Ca (Im-3m): calculated and measured properties

### Density
| source | value | notes |
|---|---|---|
| DFT (PBEsol) | 1.648 g/cm³ | calculated |
| DFT (r2SCAN) | 1.54 g/cm³ | calculated |
| DFT (PBE) | 1.578 g/cm³ | calculated |
| r2SCAN+rVV10 | 1.55 g/cm³ | calculated |
| expt. | 1.483 g/cm³ | bcc, 773 K, X-ray |
| expt. | 1.52 g/cm³ | bcc, 753 K |

### Lattice constant a
| source | value | notes |
|---|---|---|
| DFT (r2SCAN) | 4.43 Å | calculated |
| DFT (PBEsol) | 4.323 Å | calculated |
| DFT (PBE) | 4.385 Å | calculated |
| expt. | 4.48 Å | γ, bcc |
| expt. | 4.47 Å | bcc, phase stable above 464 C |
| expt. | 4.477 Å | γ cI2 |